the reaction (CH3)3CNH2* → (CH3)3CNH* + H* on Mo/Si-terminated tetragonal MoSi2(110) / harmonic transition-state theory on RPBE//rev-vdW-DF2 / log10 of the forward rate coefficient in s⁻¹ at 200 °C: -2.1 / log10 of the forward rate coefficient in s⁻¹ at 300 °C: 0.4 / log10 of the forward rate coefficient in s⁻¹ at 400 °C: 2.2 / log10 of the reverse rate coefficient in s⁻¹ per surface site at 300 °C, for unit coverages of the reacting species: 4.0 / log10 of the reaction probability per incident gas molecule at 300 °C: -13.9
the reaction HCO* → CO* + H* on Si-terminated tetragonal WSi2(112) / harmonic transition-state theory on optB88-vdW//rev-vdW-DF2 (remark: the same calculation in rev-vdW-DF2 missed its lab check on barriers) / log10 of the forward rate coefficient in s⁻¹ at 200 °C: 3.0 / log10 of the forward rate coefficient in s⁻¹ at 300 °C: 5.0 / log10 of the forward rate coefficient in s⁻¹ at 400 °C: 6.5 / log10 of the reverse rate coefficient in s⁻¹ per surface site at 300 °C, for unit coverages of the reacting species: 4.0